DFT-PBE run on SSeTi, neutral sulfur-on-selenium antisite defect in a sheet, 36-atom host supercell finished: electron work function = 5.5 eV
DFT-PBEsol run on Al3CoNi2 (#164), (10-10) surface plane, 3.5 Å thin film finished: E_surf = 2.3 J/m^2
DFT (LDA) run on Ni6Al2In7 (R3) finished: D(E) averaged from about 0.4 eV below to about 0.4 eV above E_F = 0.352 states/eV per atom
LAK run on Ni4CuAgTe8 (F-43m) (remark: doubtful: it includes the strain energy of another functional's geometry) finished: enthalpy of mixing ΔH_mix from the Fd-3m end members Ni2AgTe4 and Ni2CuTe4 = 6.787 meV atom⁻¹